Calculated properties

| Compound | Case | Theory | Remark | Energy of reaction for ligand uptake [eV] |
|---|---|---|---|---|
| glassy AlF$_3$ | reaction AlBr2* + F* + SiBr4(g) → AlBr3* + SiFBr3(g) at a top Al atom (originally bonded to 5 F), 1.39 nm² supercell | ωB97M-V//r²SCAN+rVV10 | not checked against measurements; a state may be metastable; one site of one small amorphous model | 0.57 |
| glassy HfF$_4$ | reaction Hf* + F* + Hacac(g) → Hf(acac)* + HF(g) at a top Hf atom (originally bonded to 6 F), 1.39 nm² supercell | HSE06-D3(BJ)//r²SCAN+rVV10 | not checked against measurements; one site of one small amorphous model | -0.99 |
| F-terminated α-Al$_2$O$_3$(0001) (15.3 F/nm²) | reaction Al(HCOO)2* + F* + HCOOH(g) → Al(HCOO)3* + HF(g) at a top Al atom (originally bonded to 3 O and 3 F), 1.37 nm² supercell | HSE06-D3(BJ)//r²SCAN+rVV10 | not checked against measurements | 0.35 |
| m-HfO$_2$($\bar{1}$11) chlorinated to 9.2 Cl per nm² | reaction HfBr* + Cl* + HBr(g) → HfBr2* + HCl(g) at a top Hf atom (originally bonded to 4 O and 3 Cl), 1.31 nm² supercell | HSE06-D3(BJ)//r²SCAN+rVV10 | not checked against measurements; includes the strain of a crowded layer; may include a rearrangement of the surface | -0.06 |
| pristine bixbyite In$_2$O$_3$(111) surface | reaction InCl3* + NMe3(g) → InCl3(NMe3)* at a top In atom (originally bonded to 5 O), 1.78 nm² supercell | rev-vdW-DF2//r²SCAN+rVV10 | not checked against measurements; a state may be metastable; the last uptake includes an O atom's return to its site | -1.05 |
| adsorbate-free m-ZrO$_2$($\bar{1}$11) | reaction Zr(tfac)2* + Htfac(g) → Zr(tfac)3* + H* (on O) (tfac = trifluoroacetylacetonate) at a top Zr atom (originally bonded to 6 O), 1.33 nm² supercell | r²SCAN+rVV10 | not checked against measurements; a state may be metastable; crowded by its periodic images; the last uptake includes an O atom's return to its site | -0.35 |
| HfF4(100) | reaction Hf(acac)2* + F* + Sn(acac)2(g) → Hf(acac)3* + SnF(acac)(g) at a top Hf atom (originally bonded to 6 F), 1.52 nm² cell | rev-vdW-DF2//r²SCAN+rVV10 | not checked against measurements; a state may be metastable | 0.45 |
| BaF$_2$ (111) surface | reaction Ba* + F* + Al(CH3)3(g) → Ba(CH3)* + AlF(CH3)2(g) at a top Ba atom (originally bonded to 7 F), 1.48 nm² supercell | RPBE//r²SCAN+rVV10 | not checked against measurements | 1.15 |
| fluorine-passivated β-Ga$_2$O$_3$(010) with 11.6 fluorine atoms per nm² | reaction Ga(NMe2)* + F* + HNMe2(g) → Ga(NMe2)2* + HF(g) at a top Ga atom (originally bonded to 3 F and 2 O), 1.37 nm² supercell | RPBE//r²SCAN+rVV10 | not checked against measurements; a state may be metastable; the surface is metastable, as it has a lower form | 1.12 |
| fluorinated anatase TiO$_2$(101) at an F density of 10.3 per nm² | reaction TiCl2* + F* + HCl(g) → TiCl3* + HF(g) at a top Ti atom (originally bonded to 4 O and 2 F), 1.16 nm² supercell | RPBE//r²SCAN+rVV10 | not checked against measurements; a state may be metastable | 0.92 |
| clean (0001) face of hexagonal-phase La$_2$O$_3$ | reaction La(OCH3)2* + CH3OH(g) → La(OCH3)3* + H* (on O) at a top La atom (originally bonded to 6 O), 1.20 nm² supercell | rev-vdW-DF2//r²SCAN+rVV10 | not checked against measurements | -1.38 |
| LaF$_3$ (0001) surface | reaction La* + F* + Al(CH3)3(g) → La(CH3)* + AlF(CH3)2(g) at a top La atom (originally bonded to 9 F), 1.33 nm² supercell | rev-vdW-DF2//r²SCAN+rVV10 | not checked against measurements | 0.86 |